Calculated properties

crystal  symmetry  case  method  remark  result
Pb2Nb2O7  Cmc21, no. 36  -  DFT (r2SCAN)  without LO-TO splitting  top zone-centre optical mode 852 cm^-1
Cr7Ir  I4/mmm, no. 139  -  DFT-PBEsol  doubtful  E_form 0.0 eV per atom
TiMo2Ga  P4/mmm, no. 123  -  vdW-DF-cx  doubtful: it includes the strain energy of another functional's geometry  E_form -0.2 eV per atom
Cs4SeS5  Cm  on the lattice of Fr4SeS5  DFT-PBEsol  without LO-TO splitting  top zone-centre optical mode 455 cm^-1
LiGeP2  I-42d  -  MACE-MPA-0 (machine-learned potential)  doubtful: the cell is unstable against strain in DFT  isotropic shear modulus μ (Hill approximation) 15.22 GPa; modulus of elasticity (Hill average) 41.33 GPa; C11 71.03 GPa; C12 40.40 GPa; C13 42.03 GPa; C33 51.40 GPa
Pb7C3  Imm2, no. 44  -  DFT (LDA)  doubtful: it includes the strain energy of another functional's geometry  E_form 1.0 eV per atom
KLaGeF6  P3, no. 143  -  DFT (r2SCAN)  -  B0 41 GPa
NiAu2Zn3  P4/mmm  -  SevenNet-0 (machine-learned potential)  doubtful: it relaxed to a cell whose proportions differ from the given one's by over 8%  isotropic shear modulus μ (Hill approximation) 6.19 GPa; modulus of elasticity (Hill average) 18.25 GPa; C11 127.9 GPa; C12 116.7 GPa; C13 118.1 GPa; C33 130.5 GPa
Ag2SnSTeSe  Cc, no. 9  -  PET-OMat-S (machine-learned potential)  -  mean atomic volume 29 Å³/atom
MoPtAl2  P4/mmm  -  DFT (LDA)  -  B0 205 GPa
Sr2InTaO6  Fm-3m  on the lattice of Sr2FeTaO6  G0W0+BSE  -  binding energy of the first direct exciton 1.170 eV; lowest bright exciton energy 5.839 eV; refractive index n at 589 nm with electron-hole interaction 2.008
Zr4Mo4Al3Ga  Amm2, no. 38  -  r2SCAN+SOC  -  density of electronic states g(E) within roughly 0.4 eV on either side of the Fermi level 0.505 states/eV per atom
NbOsAs  F-43m, no. 216  -  DFT-PBEsol  -  mean atomic volume 18 Å³/atom
ScAl2N3  Immm  -  RPA@r2SCAN  -  E_form -1.6 eV per atom
Ca2InGaAs2  P4mm, no. 99  under 3 GPa pressure  SevenNet-0 (machine-learned potential)  -  mean atomic volume 25 Å³/atom
Al2NP  P3m1, no. 156  biaxially strained by -0.8% in the (11-20) plane  GAM  doubtful: the gap is so narrow that the bands may be crossed or inverted  calculated Eg^dir 0.051 eV
SbInSe2  R-3m, no. 166  -  DFT (r2SCAN)  without LO-TO splitting  top zone-centre optical mode 146 cm^-1
Ba2TaO4  I4/mmm, no. 139  under 6 GPa pressure  DFT-PBEsol  -  mean atomic volume 15 Å³/atom
SrH2PbO2BrCl  Cm, no. 8  -  DFT (LDA)  -  calculated Eg^dir 3.133 eV
CsLuSTe  R3m, no. 160  keeping the CsLaSTe lattice  DFT (r2SCAN)  -  average nearest-neighbor distance 3.164 Å; mean distance between the lutetium site and the 6 closest atoms 3.008 Å
Cs2KMoBr4F2  I4/mmm, no. 139  -  hybrid DFT (HSE06)  -  Γ-point frequency of the computational cell's topmost phonon branch 487.9 cm^-1
CsYO2  P63/mmc, no. 194  -  hybrid DFT (HSE06)  -  calculated Eg^dir 4.421 eV
AgCuAl2  I-4m2, no. 119  -  DFT-PBEsol  -  basal-plane ρλ 7.514 10⁻¹⁶ Ω m²
Pd2Ni2GeSi  P4mm, no. 99  -  MACE-MPA-0 (machine-learned potential)  -  mean atomic volume 13 Å³/atom
ScCoFeGe2  F222, no. 22  -  MS2  -  calculated band gap 0.0 eV
HfFeIrGa  F-43m  -  DFT-PBEsol  -  softest optical mode frequency at q = 0 (negative if unstable) 181.4 cm^-1
CaSn2Br6  R-3m, no. 166  -  r2SCAN+rVV10  -  CBM effective mass 0.44 m0
potassium cyanide  Pnma, no. 62  -  DFT (r2SCAN)  -  mean atomic volume 39 Å³/atom
Zn3GaAlO6  R3m  -  DFT (r2SCAN)  -  hole effective mass (harmonic mean over directions) 1.191 m0
YNiMnZn  R3m, no. 160  -  hybrid DFT (HSE06)  -  E_form -0.2 eV per atom
KTlS  P21/m, no. 11  -  DFT (r2SCAN)  doubtful  CBM effective mass 0.43 m0
BaAu2P4  Fddd, no. 70  -  AM05  doubtful: it includes the strain energy of another functional's geometry  E_form -0.5 eV per atom